Simulation summary

When MoAg [Cmmm, orthorhombic] (sheared by +0.75% between the [010] and [100] axes) is calculated with GGA-PBE, the D(E) averaged from about 0.2 eV below to about 0.2 eV above E<sub>F</sub> is 0.673 states/eV per atom and the Fermi-surface average of v<sub>F</sub> is 5.650 10⁵ m/s.
When CoF<sub>2</sub> [P4<sub>2</sub>/mnm, tetragonal] (in the unit cell of MnF<sub>2</sub>) is calculated with GGA-PBEsol, the ⟨d<sub>NN</sub>⟩ is 2.116 Å and the ⟨d⟩ from the Co site to its 6 NNs is 2.117 Å.